Computed values

Q: What does transition-state theory on HSE06-D3(BJ)//r2SCAN+rVV10 with a CCSD(T) cluster correction give for the reaction O-SiH3* + Me2NNH2 → O-SiH2(NHNMe2)* + H2 (co-reactant's ligand exchange; following O-H* + SiH3(NiPr2) → O-SiH3* + HNiPr2; the grafted Si is bonded to one O of the surface) on α-cristobalite SiO2(101) with a single-silanol density of 4.9 nm⁻² (1.63 nm² cell) (remark: r2SCAN+rVV10 missed its lab check on barriers)?
A: The base-10 logarithm of the forward reaction rate (s⁻¹ per vacant site) for the gaseous reactant at 1 Torr and 100 °C is -11.0, the base-10 logarithm of the forward reaction rate (s⁻¹ per vacant site) for the gaseous reactant at 1 Torr and 200 °C is -8.9, the base-10 logarithm of the forward reaction rate (s⁻¹ per vacant site) for the gaseous reactant at 1 Torr and 300 °C is -7.5, the base-10 logarithm of the forward reaction rate (s⁻¹ per vacant site) for the gaseous reactant at 1 Torr and 400 °C is -6.5, the log10(kf/s⁻¹) at 100 °C starting from the adsorbed pre-reaction complex is -10.4 and the log10(kf/s⁻¹) at 200 °C starting from the adsorbed pre-reaction complex is -5.8.